In5N2AsSb2 (Cm) by PET-MAD-S 1.6 (machine-learned potential) → lowest optical phonon frequency at Γ (imaginary shown as negative) 44.51 1/cm
MnFeCo2Ni4 (P4/mmm), Al_Co center (next to 4 Mn and 8 Ni), 1 in 8 by PET-OMat-S (machine-learned potential) → substitution energy -1.31 eV
La3Pt2NiIn3 (P-62m), (10-10)-oriented surface, 6.6 Å film by HSE06 → density of states N(E) averaged over approximately EF ± 0.2 eV 0.519 states/eV per atom
LiNbO3-type zinc metagermanate (R3c), Bi_Zn center, 1 in 8 by r2SCAN → calculated maximum gap around the Fermi energy 1.677 eV, calculated energy of the lowest unoccupied state relative to the highest occupied state 0.000 eV
PdNi4Cu4 (I4/mmm), (100)-oriented surface, 7.6 Å film by r2SCAN → net magnetic moment μ 0.27 μ_B/atom
ordered BaS0.5Te0.5 (Pmmn) by PBEsol → V/N 36.7 Å3/atom
Pd3Al (I4/mcm), Pb_Al center, 1 in 8 by TM (remark: doubtful: it includes the strain energy of another functional's geometry) → substitution energy 1.63 eV
GaAl2P2As (Cm), neutral V_P center (next to 2 Al and 2 Ga), 36-atom cell by HSE06 → calculated maximum gap around the Fermi energy 1.310 eV, calculated energy of the lowest unoccupied state relative to the highest occupied state 0.000 eV
Nb3Mo13 (Pm-3m), Ti_Mo center (site 3 of 4), 1 in 26 by vdW-DF2 (remark: doubtful: it includes the strain energy of another functional's geometry) → substitution energy -0.48 eV
RbGaBiH (P3m1), neutral V_Bi center, 36-atom cell, from the pure elements by r2SCAN+D3(BJ)-ATM (remark: doubtful) → ΔEf 2.56 eV
HfZrCS (P-6m2), Ge_C center, 1 in 8 by r2SCAN+SOC → density of states N(E) averaged over approximately EF ± 0.4 eV 0.229 states/eV per atom
YScInAl (P4mm), neutral Sc_Y center, 32-atom cell by HSE06 → density of states N(E) averaged over approximately EF ± 0.4 eV 0.457 states/eV per atom
Pt3Ge (I4/mcm) by r2SCAN → density of states N(E) averaged over approximately EF ± 0.4 eV 0.349 states/eV per atom
FeCoNi6 (Fm-3m) by rVV10 (remark: doubtful: it includes the strain energy of another functional's geometry) → formation energy per atom -0.01 eV per atom
BrI (Cmcm) by DD-PBE0 → calculated band gap 1.90 eV
YScRh2Te2 (P-4m2) by GW (G0W0 from HSE06) → calculated band gap 0.83 eV
Pd8Zn2Sb (C2/m) by optPBE-vdW (remark: doubtful: it includes the strain energy of another functional's geometry) → formation energy per atom -0.35 eV per atom
Mn2Fe (C2/c), (001) surface, 9.8 Å film by vdW-DF-cx → density of states N(E) averaged over approximately EF ± 0.2 eV 1.293 states/eV per atom
Bi3InS6 (Cm), Si_Bi center (site 3 of 3), 1 in 9 by DD-RSH-CAM → maximum spin magnetic moment on a single atom 0.098 Bohr magnetons
Ti5Au2Al (I4/mmm) by optB88-vdW → density of states N(E) averaged over approximately EF ± 0.2 eV 0.938 states/eV per atom
SrO3 (Aea2), (100)-oriented surface, 8.8 Å film by r2SCAN → E_vac − E_VBM 4.26 eV
HgAsP (R3m) by r2SCAN (remark: without LO-TO splitting) → highest optical phonon frequency at Γ 427 1/cm
stillwellite-type strontium borophosphate (P3221) by TM (remark: doubtful: it includes the strain energy of another functional's geometry) → formation energy per atom -2.75 eV per atom
BaCuO2 (P3121), (10-10) surface, 16.3 Å film by HSE06 → work function 3.95 eV